Computed values

Q: What does RPBE//rev-vdW-DF2 give for CHOH adsorbed on (111)-oriented rhodium after prior adsorption of 1.9 C₅H₅ groups per nm² (cell cross-section 1.57 nm^2) (remark: the same calculation in rev-vdW-DF2 missed its lab check on clean surfaces)?
A: The formation energy (against CH4(g), H2O(g) and H2(g)) is 2.03 eV.